## HfMoN₂ (No. 174), uniaxial [0001] strain of +1%
WC results
density of states within about 0.4 eV of the Fermi level: 0.199 states/eV per atom
energy relative to the unstrained cell: 1.913 meV/atom
uniaxial stress, positive in tension: 5.135 GPa

## HfFe₆Ga₆ (No. 71), biaxially strained by +3% in the (001) plane
DFT (LDA) results
density of states within about 0.4 eV of the Fermi level: 0.692 states/eV per atom
spin polarisation near the Fermi level: -27.37 %
largest spin moment on one atom: 1.761 μB
energy relative to the unstrained cell: 22.93 meV/atom
mean in-plane stress, positive in tension: 9.304 GPa

## Ta2Nb2TiMoN6 (P-6)
DFT (PBE) results
density of states within about 0.4 eV of the Fermi level: 0.159 states/eV per atom

## CoCu3Al8 (C2)
DFT (PBEsol) results
density of states within about 0.4 eV of the Fermi level: 0.396 states/eV per atom

## Cu₁₂AlZnBi₂ (No. 187), uniaxial [11-20] strain of -2.4%
DFT (PBEsol) results
density of states within about 0.4 eV of the Fermi level: 0.315 states/eV per atom
energy relative to the unstrained cell: 1.723 meV/atom
uniaxial stress, positive in tension: -1.843 GPa

## HfTi₂MoO₈ (No. 65)
DFT (r2SCAN) results
density of states within about 0.4 eV of the Fermi level: 0.210 states/eV per atom
spin polarisation near the Fermi level: 90.60 %
largest spin moment on one atom: 1.472 μB

## In (R-3m)
DFT (PBEsol) results
density of states within about 0.4 eV of the Fermi level: 0.421 states/eV per atom
highest zone-centre vibration of the computed cell: 139.4 cm⁻¹

## Hf3ReS8 (P-6m2)
PBE+D3(BJ) results
remark: doubtful
density of states within about 0.4 eV of the Fermi level: 0.286 states/eV per atom

## HfZr₂TaO₈ (No. 115)
LAK results
remark: doubtful
density of states within about 0.4 eV of the Fermi level: 0.304 states/eV per atom

## NbTi₃O₈ (No. 25)
DFT (PBEsol) results
density of states within about 0.4 eV of the Fermi level: 0.469 states/eV per atom

## MnSe₂ (No. 205)
SCAN results
density of states within about 0.4 eV of the Fermi level: 0.536 states/eV per atom
spin polarisation near the Fermi level: -9.10 %
largest spin moment on one atom: 3.282 μB
lab value: MnSe2 (cubic, Pa-3): ordered moment 5 μB (for Mn, 4.2 K)

## Co₂Si (No. 62)
DFT (LDA) results
density of states within about 0.4 eV of the Fermi level: 1.000 states/eV per atom
largest spin moment on one atom: 0.000 μB